Calculated properties

r2SCAN+U gives Co₃CrO₈ (Cc, No. 9) a bulk over shear modulus of 2.09, a longitudinal sound speed of 7.17 km/s, a transverse sound speed of 3.88 km/s, a mean sound speed of 4.33 km/s, a Debye temperature of 605 K and a minimum lattice thermal conductivity of 1.8 W/(m K). DFT (r2SCAN) predicts that CsMg2P3O10 (Pbcn) has a bulk over shear modulus of 2.43, a longitudinal sound speed of 5.30 km/s, a transverse sound speed of 2.73 km/s, a mean sound speed of 3.06 km/s, a Debye temperature of 371 K and a minimum lattice thermal conductivity of 0.99 W/(m K). r2SCAN+U gives Ba₂NiTaO₆ (Fm3̄m, No. 225) a bulk over shear modulus of 1.95, a longitudinal sound speed of 5.46 km/s, a transverse sound speed of 3.01 km/s, a mean sound speed of 3.36 km/s, a Debye temperature of 424 K and a minimum lattice thermal conductivity of 1.1 W/(m K). DFT (r2SCAN) gives Bi₃Pt₃O₁₁ (Pn3̄, No. 201) (remark: metallic, and in good metals electrons carry most of the heat) a bulk over shear modulus of 2.51, a longitudinal sound speed of 4.72 km/s, a transverse sound speed of 2.41 km/s, a mean sound speed of 2.70 km/s, a Debye temperature of 349 K and a minimum lattice thermal conductivity of 1.0 W/(m K). DFT (r2SCAN) gives Sc₄SiCSb (Cmcm, No. 63) (remark: metallic, and in good metals electrons carry most of the heat) a bulk over shear modulus of 1.63, a longitudinal sound speed of 6.39 km/s, a transverse sound speed of 3.71 km/s, a mean sound speed of 4.11 km/s, a Debye temperature of 452 K and a minimum lattice thermal conductivity of 1.0 W/(m K). DFT (r2SCAN) predicts that Hf₂Pt₂AlBi (I4̄2d, No. 122) has a bulk over shear modulus of 2.18, a longitudinal sound speed of 4.20 km/s, a transverse sound speed of 2.24 km/s, a mean sound speed of 2.50 km/s, a Debye temperature of 269 K and a minimum lattice thermal conductivity of 0.63 W/(m K). DFT (r2SCAN) predicts that Ba₂Mg(BO₃)₂ (R3̄m, No. 166) has a bulk over shear modulus of 3.66, a longitudinal sound speed of 5.15 km/s, a transverse sound speed of 2.31 km/s, a mean sound speed of 2.60 km/s, a Debye temperature of 334 K and a minimum lattice thermal conductivity of 1.0 W/(m K). DFT (r2SCAN) gives Ca3Mg2Cu2P4 (P-3m1) a bulk over shear modulus of 1.38, a longitudinal sound speed of 6.57 km/s, a transverse sound speed of 3.99 km/s, a mean sound speed of 4.41 km/s, a Debye temperature of 486 K and a minimum lattice thermal conductivity of 1.1 W/(m K). DFT (r2SCAN) predicts that IrPtZnGa (Pmmm) (remark: metallic, and in good metals electrons carry most of the heat) has a bulk over shear modulus of 2.94, a longitudinal sound speed of 4.54 km/s, a transverse sound speed of 2.20 km/s, a mean sound speed of 2.47 km/s, a Debye temperature of 305 K and a minimum lattice thermal conductivity of 0.86 W/(m K). DFT (r2SCAN) gives ScMo₂Al (P4mm, No. 99) (remark: metallic, and in good metals electrons carry most of the heat) a bulk over shear modulus of 1.58, a longitudinal sound speed of 6.35 km/s, a transverse sound speed of 3.72 km/s, a mean sound speed of 4.13 km/s, a Debye temperature of 478 K and a minimum lattice thermal conductivity of 1.2 W/(m K). DFT (r2SCAN) predicts that Ca₆Pd₅Sn (Immm, No. 71) (remark: metallic, and in good metals electrons carry most of the heat) has a bulk over shear modulus of 3.77, a longitudinal sound speed of 3.76 km/s, a transverse sound speed of 1.66 km/s, a mean sound speed of 1.88 km/s, a Debye temperature of 198 K and a minimum lattice thermal conductivity of 0.49 W/(m K). DFT (r2SCAN) predicts that Ti3MoGa2 (Cmmm) (remark: metallic, and in good metals electrons carry most of the heat) has a bulk over shear modulus of 2.04, a longitudinal sound speed of 6.05 km/s, a transverse sound speed of 3.30 km/s, a mean sound speed of 3.68 km/s, a Debye temperature of 438 K and a minimum lattice thermal conductivity of 1.1 W/(m K). DFT (r2SCAN) predicts that TaMoIr₂ (P4/mmm, No. 123) (remark: metallic, and in good metals electrons carry most of the heat) has a bulk over shear modulus of 2.09, a longitudinal sound speed of 5.34 km/s, a transverse sound speed of 2.89 km/s, a mean sound speed of 3.22 km/s, a Debye temperature of 386 K and a minimum lattice thermal conductivity of 1.0 W/(m K). DFT (r2SCAN) gives ScInO₃ (P6₃/mmc, No. 194) a bulk over shear modulus of 2.63, a longitudinal sound speed of 6.92 km/s, a transverse sound speed of 3.47 km/s, a mean sound speed of 3.90 km/s, a Debye temperature of 496 K and a minimum lattice thermal conductivity of 1.4 W/(m K). DFT (r2SCAN) predicts that CeCuSn (P63mc) (remark: metallic, and in good metals electrons carry most of the heat) has a bulk over shear modulus of 1.56, a longitudinal sound speed of 4.09 km/s, a transverse sound speed of 2.40 km/s, a mean sound speed of 2.66 km/s, a Debye temperature of 276 K and a minimum lattice thermal conductivity of 0.60 W/(m K). DFT (r2SCAN) gives PdCuGa (P3m1, No. 156) (remark: metallic, and in good metals electrons carry most of the heat) a bulk over shear modulus of 3.16, a longitudinal sound speed of 4.72 km/s, a transverse sound speed of 2.22 km/s, a mean sound speed of 2.50 km/s, a Debye temperature of 312 K and a minimum lattice thermal conductivity of 0.89 W/(m K). DFT (r2SCAN) gives Zn₂P₂S₇ (C2, No. 5) a bulk over shear modulus of 1.57, a longitudinal sound speed of 4.43 km/s, a transverse sound speed of 2.60 km/s, a mean sound speed of 2.88 km/s, a Debye temperature of 308 K and a minimum lattice thermal conductivity of 0.69 W/(m K). DFT (r2SCAN) predicts that CaLa2C (P-3m1) (remark: metallic, and in good metals electrons carry most of the heat) has a bulk over shear modulus of 3.01, a longitudinal sound speed of 3.30 km/s, a transverse sound speed of 1.58 km/s, a mean sound speed of 1.78 km/s, a Debye temperature of 167 K and a minimum lattice thermal conductivity of 0.36 W/(m K). DFT (r2SCAN) gives Zr₆PtAl₂ (P6̄2m, No. 189) (remark: metallic, and in good metals electrons carry most of the heat) a bulk over shear modulus of 2.01, a longitudinal sound speed of 5.20 km/s, a transverse sound speed of 2.85 km/s, a mean sound speed of 3.17 km/s, a Debye temperature of 343 K and a minimum lattice thermal conductivity of 0.80 W/(m K). DFT (r2SCAN) predicts that Mg5Cu3 (P4/mmm) (remark: metallic, and in good metals electrons carry most of the heat) has a bulk over shear modulus of 1.55, a longitudinal sound speed of 5.43 km/s, a transverse sound speed of 3.20 km/s, a mean sound speed of 3.54 km/s, a Debye temperature of 411 K and a minimum lattice thermal conductivity of 1.0 W/(m K). DFT (r2SCAN) gives Y₄Cu₃Ga (R3̄m, No. 166) (remark: metallic, and in good metals electrons carry most of the heat) a bulk over shear modulus of 2.16, a longitudinal sound speed of 4.44 km/s, a transverse sound speed of 2.38 km/s, a mean sound speed of 2.65 km/s, a Debye temperature of 285 K and a minimum lattice thermal conductivity of 0.67 W/(m K). r2SCAN+rVV10 gives C₁₀H₁₂N₈S₂Zn (C2/c, No. 15) a bulk over shear modulus of 3.30, a longitudinal sound speed of 3.32 km/s, a transverse sound speed of 1.54 km/s, a mean sound speed of 1.73 km/s, a Debye temperature of 228 K and a minimum lattice thermal conductivity of 0.69 W/(m K). DFT (r2SCAN) predicts that Y₂PdGa (P2₁/m, No. 11) (remark: metallic, and in good metals electrons carry most of the heat) has a bulk over shear modulus of 3.03, a longitudinal sound speed of 4.10 km/s, a transverse sound speed of 1.96 km/s, a mean sound speed of 2.20 km/s, a Debye temperature of 230 K and a minimum lattice thermal conductivity of 0.55 W/(m K). DFT (r2SCAN) predicts that Zr₃Ni₂Rh₂As₄ (Pm, No. 6) (remark: metallic, and in good metals electrons carry most of the heat) has a bulk over shear modulus of 2.65, a longitudinal sound speed of 5.32 km/s, a transverse sound speed of 2.67 km/s, a mean sound speed of 2.99 km/s, a Debye temperature of 347 K and a minimum lattice thermal conductivity of 0.90 W/(m K). DFT (r2SCAN) predicts that BaRhIn (C2/m) (remark: metallic, and in good metals electrons carry most of the heat) has a bulk over shear modulus of 2.17, a longitudinal sound speed of 2.91 km/s, a transverse sound speed of 1.55 km/s, a mean sound speed of 1.74 km/s, a Debye temperature of 169 K and a minimum lattice thermal conductivity of 0.36 W/(m K). DFT (r2SCAN) predicts that WPd₄Pt₄ (I4/mmm, No. 139) (remark: metallic, and in good metals electrons carry most of the heat) has a bulk over shear modulus of 3.00, a longitudinal sound speed of 4.49 km/s, a transverse sound speed of 2.16 km/s, a mean sound speed of 2.43 km/s, a Debye temperature of 292 K and a minimum lattice thermal conductivity of 0.80 W/(m K). DFT (r2SCAN) predicts that CaLaPt (P4/mmm) (remark: metallic, and in good metals electrons carry most of the heat) has a bulk over shear modulus of 2.45, a longitudinal sound speed of 3.56 km/s, a transverse sound speed of 1.83 km/s, a mean sound speed of 2.05 km/s, a Debye temperature of 190 K and a minimum lattice thermal conductivity of 0.39 W/(m K). DFT (r2SCAN) gives Ba₃Rh₃In (Cmcm, No. 63) (remark: metallic, and in good metals electrons carry most of the heat) a bulk over shear modulus of 2.70, a longitudinal sound speed of 3.16 km/s, a transverse sound speed of 1.57 km/s, a mean sound speed of 1.77 km/s, a Debye temperature of 174 K and a minimum lattice thermal conductivity of 0.39 W/(m K). r2SCAN+rVV10 gives Y₆Se₅ (C2/m, No. 12) (remark: metallic, and in good metals electrons carry most of the heat) a bulk over shear modulus of 2.16, a longitudinal sound speed of 4.75 km/s, a transverse sound speed of 2.54 km/s, a mean sound speed of 2.84 km/s, a Debye temperature of 289 K and a minimum lattice thermal conductivity of 0.64 W/(m K). DFT (r2SCAN) predicts that PbC₄NH₅S₂ (P1̄, No. 2) has a bulk over shear modulus of 1.55, a longitudinal sound speed of 2.90 km/s, a transverse sound speed of 1.71 km/s, a mean sound speed of 1.89 km/s, a Debye temperature of 238 K and a minimum lattice thermal conductivity of 0.63 W/(m K). r2SCAN+rVV10 gives Sc(ClO₄)₂(OH)·H₂O (P2₁/c, No. 14) a bulk over shear modulus of 1.75, a longitudinal sound speed of 3.87 km/s, a transverse sound speed of 2.20 km/s, a mean sound speed of 2.45 km/s, a Debye temperature of 323 K and a minimum lattice thermal conductivity of 0.91 W/(m K). DFT (r2SCAN) gives Y₅Ag (C2/m, No. 12) (remark: metallic, and in good metals electrons carry most of the heat) a bulk over shear modulus of 1.61, a longitudinal sound speed of 3.96 km/s, a transverse sound speed of 2.31 km/s, a mean sound speed of 2.56 km/s, a Debye temperature of 245 K and a minimum lattice thermal conductivity of 0.49 W/(m K).